Computed values

MgMn6SnGe5 (space group P-6m2) by r2SCAN+rVV10 (remark: doubtful: it includes the strain energy of another functional's geometry) => ΔH_mix relative to MgMn6Sn6 (P6/mmm) and MgMn6Ge6 (P6/mmm) 26.02 meV/atom